{"formula": "In₃Ni₈Sc", "sg": "P3m1", "xc": "r2SCAN meta-GGA", "ΔEf [eV atom⁻¹]": -0.20}
{"formula": "ZrPa₂Se₆", "sg": "C2/m", "xc": "r2SCAN+rVV10", "ΔEf [eV atom⁻¹]": -1.52}
{"formula": "Ir₃Co", "sg": "R3̄m", "xc": "r2SCAN meta-GGA", "ΔEf [eV atom⁻¹]": 0.03}
{"formula": "Ga₃Mn₄Mo₂C₃", "sg": "C2/c", "xc": "r2SCAN meta-GGA", "ΔEf [eV atom⁻¹]": -0.14}